Calculated properties

At the HSE06 level, LaSeS in P4/nmm shows a calculated VBM–CBM gap of 0.00 eV. At the r2SCAN+rVV10 level, TaHf<sub>2</sub>Se<sub>6</sub> in C2/m shows a maximum ρλ over the transport axes of 226 ×10⁻¹⁶ Ω m².